Computed values

We ran r²SCAN+rVV10 on a surface Ti atom (bonded to 5 N, and to F of the adsorbate; 0.1 Å above the adsorbate-free surface's top heavy atom) beside reacted hexafluorobutadiene (split into C4F5 (on Ti) and F (on Ti)) on pristine TiN (100) facet (coverage 0.86 per nm²) (remark: other products may be lower) and found that its shortest Ti-N bond distance is 2.12 Å, its longest Ti–N bond is 2.26 Å and its length of the Ti-F bond to the adsorbed species is 1.81 Å.